Computed values

Within HSE06, YNiSO7H3 in Pnma is found to have a theoretical VBM–CBM gap of 5.70 eV.
La5Co2Sb in I4/mcm was studied in r2SCAN, where its theoretical VBM–CBM gap equals 0.00 eV.